Calculated properties

- tetragonal SnGe2SiSe8 (space group P-4), (100) biaxial strain, ε = +0.5%: MACE-MPA-0 (machine-learned potential) volume 29.9 Å³/atom
- cubic HfPdFeGa (space group F-43m): MACE-MPA-0 (machine-learned potential) (remark: not the ground state) volume 15.1 Å³/atom